When AgNi2Ga (space group P4/mmm) is calculated with r2SCAN, the enthalpy of formation is -0.05 eV/atom.

We ran r2SCAN+D3(BJ) on Ag2BaSiTe2SSe (space group Cm, #8) (remark: doubtful: it includes the strain energy of another functional's geometry) and found that its mixing enthalpy with respect to Cm BaAg2SiS3Se and Cm BaAg2SiTe3Se is 12.15 meV atom⁻¹.

We ran PET-OMAD-S (machine-learned potential) on Al4In2P3As3 (space group P3m1, #156) and found that its bulk modulus K is 69 GPa.

When BaMgAg2Si (space group I-4m2) (on the lattice of BaMgAg2Al) is calculated with N12, the D(E) averaged from about 0.2 eV below to about 0.2 eV above E_F is 0.468 states/eV per atom.

When MoWTiSi6 (space group Fmm2, #42) is calculated with r2SCAN, the λ_e-ph is 0.282 and the mean free path l_e of conduction electrons at 300 K is 9.560 nm.

We ran PET-MAD-S 1.6 (machine-learned potential) on KBiSSe (space group R3m) and found that its bulk modulus K is 36 GPa.

When AgPdYCa (space group F-43m, #216) is calculated with MACE-MPA-0 (machine-learned potential), the bulk modulus K is 56 GPa.

We ran PBEsol on Ca2OTe (space group I-42d, #122) (lattice fixed to that of Cd2OTe) and found that its minimum optical phonon frequency ω_min at the Γ point (imaginary modes negative) is -55.16 cm^-1.

When Pt2YLa (space group Amm2, #38) (biaxial ε_∥ = +1.6%, (001) plane) is calculated with HISS, the D(E) averaged from about 0.2 eV below to about 0.2 eV above E_F is 0.520 states/eV per atom, the ⟨v_F⟩ is 5.620 10⁵ m/s, the ΔE vs. the undeformed cell is 4.889 meV atom⁻¹ and the ⟨σ_∥⟩ (tension positive) is 1.982 GPa.

When RbScGeBr3Cl3 (space group P1) is calculated with PBEsol, the G_H is 4.66 GPa, the polycrystalline Young's modulus (Hill) is 12.62 GPa, the ω_max(Γ) of the simulation cell is 296.7 cm^-1, the mixing enthalpy with respect to P312 RbScGeCl6 and P312 RbScGeBr6 is -0.757 meV atom⁻¹, the Poisson's ratio (Hill) is 0.352 and the aggregate compressional wave velocity V_P is 2.579 km s⁻¹.

We ran PBEsol on V2Mg2O7 (space group P-1, #2) (uniaxial [100] strain of +1.6%, laterally clamped) and found that its minimum optical phonon frequency ω_min at the Γ point (imaginary modes negative) is 63.37 cm^-1, its ⟨ε_∞⟩ is 4.031 and its directionally averaged long-wavelength refractive index is 2.008.

We ran SevenNet-l3i5 (machine-learned potential) on Mg3ZnSn2O8 (space group R-3m) and found that its stiffness matrix element C44 is 49.12 GPa, its Poisson's ratio (Hill) is 0.320, its aggregate compressional wave velocity V_P is 6.461 km s⁻¹, its v_t (polycrystal) is 3.324 km s⁻¹ and its θ_D^el is 487.5 K.

We ran r2SCAN on Al2GaPAs2 (space group I-4m2, #119) (ε_biax = +3.6% in the (001) plane, all other strains zero) and found that its calculated band-gap energy is 1.45 eV.

When IrPtMo6 (space group Pm-3, #200) is calculated with BEEF-vdW, the D(E) averaged from about 0.2 eV below to about 0.2 eV above E_F is 1.298 states/eV per atom.

We ran CHGNet 0.3.0 (machine-learned potential) on antiperovskite SnCa3O (-4.5% uniaxial deformation along [111]) and found that its ΔE vs. the undeformed cell is 8.743 meV atom⁻¹ and its uniaxial stress (tension positive) is -2.859 GPa.

We ran BEEF-vdW on AuAgTi (space group I4mm, #107) and found that its minimum optical phonon frequency ω_min at the Γ point (imaginary modes negative) is 125.0 cm^-1.